First-principles data

| formula | symmetry | system | functional | remark | result |
|---|---|---|---|---|---|
| triclinic Sn6H16O4P2 | P-1 | - | r2SCAN+D3(BJ) | - | hole mass (harmonic mean over directions) 1.365 m_e |
| orthorhombic calcium zinc oxide CaZn2O3 | Immm | - | DSH | - | calculated band gap 4.17 eV |
| rhombohedral ordered Ba0.5Sr0.5Ni3 | R-3m | at 4 GPa | DFT-r2SCAN | - | change in volume -4.653 % |
| monoclinic TaNb2Co2Al7 intermetallic | Cm | - | DFT-r2SCAN | - | density 6.278 g/cm³; mean distance to the nearest neighbour 2.634 Å; lattice constant a 13.48 Å; lattice constant b 5.406 Å; lattice constant c 4.898 Å; β of the conventional cell 93.57 ° |
| monoclinic CsKPH5 | Cm | - | PET-MAD-S 1.6 (machine-learned potential) | - | volume 19.6 Å³/atom |
| trigonal ZrMoSe2Te2 | P-3m1 | - | r2SCAN+rVV10 | - | formation energy -0.64 eV/atom |
| orthorhombic zirconium cobalt silicide ZrCoSi | Pnma | - | r2SCAN+SOC | - | density of states within about 0.4 eV of the Fermi level 0.655 states/eV per atom |
| hexagonal Nb3VSi2Sn2 | P-6m2 | - | DFT-PBEsol | - | formation energy -0.22 eV/atom |
| cubic CePt4In intermetallic | F-43m | +2% biaxial strain in the (001) plane | DFT-r2SCAN | - | volume 18.8 Å³/atom |
| rhombohedral Fe3Ni5 intermetallic | R-3m | -0.8% biaxial strain in the (0001) plane | DFT-r2SCAN | - | density of states within about 0.2 eV of the Fermi level 0.795 states/eV per atom; spin polarisation near the Fermi level -65.11 %; largest spin moment on one atom 2.900 μB; energy relative to the unstrained cell 1.803 meV/atom; mean in-plane stress, positive in tension -3.409 GPa |
| C12H18As2O5 | P1 | at 1.5 GPa | PET-OMat-S+D3(BJ) (machine-learned potential) | - | volume 8.6 Å³/atom |
| monoclinic strontium tin telluride SrSn5Te6 | C2/m | - | DFT-HSE06 | - | formation energy -0.53 eV/atom |
| Sb2O2Se | Immm | - | MS2 | - | density of states within about 0.2 eV of the Fermi level 0.079 states/eV per atom |
| cubic Pt7In intermetallic | Fm-3m | - | MACE-MPA-0 (machine-learned potential) | - | shear modulus (Hill average) 53.20 GPa; Young's modulus (Hill average) 147.8 GPa; elastic constant C11 269.0 GPa; elastic constant C12 199.4 GPa; elastic constant C44 70.77 GPa; Poisson's ratio (Hill average) 0.389 |
| VPd6Au2 | C2/m | - | DFT-HSE06 | - | density of states within about 0.2 eV of the Fermi level 0.288 states/eV per atom; spin polarisation near the Fermi level 2.75 %; largest spin moment on one atom 1.955 μB |
| orthorhombic barium copper oxide BaCu2O3 | Cmmm | - | SevenNet-0 (machine-learned potential) | - | volume 15.5 Å³/atom |
| In5Ga3Bi8 | C2/m | - | HSE12s | - | density of states within about 0.4 eV of the Fermi level 0.529 states/eV per atom |
| monoclinic C7H11NO4 | P2_1 | at 1 GPa | HSE06+D3(BJ) | - | calculated band gap 6.36 eV |
| TaWSn2S8 | P3m1 | - | rVV10 | - | volume 21.2 Å³/atom |
| tetragonal LaCoAuGa2 intermetallic | P4/nmm | - | DFT-HSE06 | without LO-TO splitting | highest zone-center phonon 241 cm-1 |
| tetragonal ZrPd5Ga intermetallic | P4/mmm | - | DFT (LDA) | doubtful: it includes the strain energy of another functional's geometry | formation energy -0.75 eV/atom |
| hexagonal Mn4NiC2As | P-6m2 | +0.8% biaxial strain in the (11-20) plane | mBEEF | - | density of states within about 0.2 eV of the Fermi level 0.554 states/eV per atom; spin polarisation near the Fermi level -44.79 %; largest spin moment on one atom 2.687 μB |
| orthorhombic Pt10GaPb intermetallic | Pmmm | - | DFT-r2SCAN | - | volume 15.8 Å³/atom |
| monoclinic ordered Ga0.5In0.5P0.75As0.25 | Cc | - | GFN1-xTB (tight binding) | - | energy relative to the Cmm2 order 6.420 meV/atom |
| orthorhombic LiSb3O4Br2 | Amm2 | - | DFT-PBEsol | - | bulk modulus 52 GPa |
| tetragonal niobium manganese chromium boride Nb4MnCrB4 | P4/m | - | DFT-PBEsol | - | volume 11.1 Å³/atom |
| khatyrkite (Al2Cu) | - | - | DFT-r2SCAN | - | density of states within about 0.2 eV of the Fermi level 0.317 states/eV per atom |
| monoclinic In2Ge2O7 | - | +4.5% shear strain between [001] and [010] | PBEsol+D3(BJ) | - | hole mass (harmonic mean over directions) 1.200 m_e |
| rhombohedral rubidium praseodymium selenide RbPrSe2 | R-3m | at 1 GPa | DFT-PBEsol | doubtful | density of states within about 0.2 eV of the Fermi level 2.140 states/eV per atom |
| orthorhombic TaMoCo3Ni3 intermetallic | Amm2 | - | PET-OMat-S (machine-learned potential) | - | lowest optical phonon at the zone centre (negative if imaginary) 109.2 cm⁻¹ |
| trigonal WCrSi4C6 | P3m1 | +2.4% biaxial strain in the (0001) plane | DFT-PBEsol | - | magnetic moment 0.16 μB/atom |
| Zn2GaMg | Pmma | -2% uniaxial strain along [001] | MACE-MPA-0 (machine-learned potential) | - | energy relative to the unstrained cell 1.013 meV/atom; uniaxial stress, positive in tension -0.928 GPa |